Calculations on NbSbTe (space group P4/nmm) with DFT-r2SCAN yield an energy of formation of 0.0 eV/atom.

With HSE06+D3(BJ), we obtain for GeSe (space group Pmma) a density of states within about 0.2 eV of the Fermi level of 0.019 states/eV per atom.

With DFT-PBEsol, we obtain for CsHSe (space group P2₁/m) a static permittivity of 7.

With DFT-r2SCAN, we obtain for the thallium iron fluoride Tl₂FeF₅ (space group P4/mmm) a largest spin moment on one atom of 4.213 μB.

With DFT (LDA), we obtain for intermetallic Pb₇Bi₂ (space group P-31m) (-1.6% isotropic strain within the (0001) plane) (remark: doubtful: the k-mesh, or the interpolation on it, may be too coarse) a density of states within about 0.2 eV of the Fermi level of 0.610 states/eV per atom, an energy relative to the unstrained cell of 2.900 meV/atom and a mean in-plane stress, positive in tension of -1.181 GPa.

With DFT-HSE06, we obtain for Ba₂SrIn₃Ge₃H₃ (space group R3) a density of 5.519 g/cm³, a mean distance to the nearest neighbour of 2.305 Å, a lattice constant a of 7.807 Å, a lattice constant c of 15.87 Å and a mean distance from the Ge site to its 3 nearest neighbours of 2.684 Å.

Calculations on ordered Zn₀.₅Cd₀.₅O₂ (space group P2₁/c) with DD-RSH-CAM yield a theoretical band gap of 5.2 eV.

With LAK, we obtain for SnZrS₃Te (space group P3m1) a theoretical band gap of 0.0 eV.

Calculations on SrPdBr6 (space group R-3) with DFT-HSE06 yield a theoretical band gap of 1.9 eV.

With DFT-PBEsol, we obtain for CoGaGe (space group P4/nmm) (-1.2% biaxial strain in the (001) plane) a strain normal to the (001) plane of 0.671 %.

Calculations on C₄H₈CuN₂O₄ (space group P2₁/c) (pressurized to 4 GPa) with HSE06+D3 yield a net moment of 0.1 μB/atom.

With r2SCAN+D4, we obtain for Ca2AlO4 (space group I4/mmm) a density of states within about 0.2 eV of the Fermi level of 0.902 states/eV per atom.